Computed values

Within r2SCAN meta-GGA, NiSnPd$_{3}$Al (P$\bar{6}$m2, #187) is found to have an atomic volume of 15.1 A^3/atom.
Within DFT (PBEsol), W$_{2}$Se (C2/m, #12) is found to have an electronic density of states near the Fermi level (within about 0.4 eV) of 0.602 states/eV per atom.
TiZnMg$_{2}$ (P4/mmm, #123) was studied in HSE06 hybrid DFT, where its minimum optical phonon frequency ω$_{min}$ at the Γ point (imaginary modes negative) equals 152.9 cm⁻¹.
La$_{2}$Y$_{4}$Li$_{5}$Cu (I4/mmm, #139) was studied in SevenNet-l3i5 (machine-learned potential), where its minimum optical phonon frequency ω$_{min}$ at the Γ point (imaginary modes negative) equals -38.44 cm⁻¹.
Within HSE06 hybrid DFT, ScMnPb (P4/nmm, #129) is found to have a theoretical band gap of 0.00 eV.
Within DFT (PBEsol), La$_{2}$TaN$_{3}$O (Immm, #71) is found to have an isotropic shear modulus μ (Hill approximation) of 96.04 GPa, an aggregate Young's modulus Y (VRH) of 246.8 GPa, an isotropic Poisson ratio (VRH) of 0.285, a polycrystalline longitudinal sound velocity of 6.161 km/s and a shear sound speed (polycrystalline) of 3.380 km/s.
Mo$_{2}$O$_{3}$ (molybdenum(III) oxide) (R$\bar{3}$c, #167) (under uniaxial strain of -2% in the [11$\bar{2}$0] direction) was studied in PET-MAD-S 1.6 (machine-learned potential), where its elastic strain energy equals 3.072 meV/atom and its uniaxial tensile stress (negative in compression) equals -4.849 GPa.
Within optB88-vdW, NbSe2 (C2/m) is found to have an electronic density of states near the Fermi level (within about 0.4 eV) of 0.564 states/eV per atom.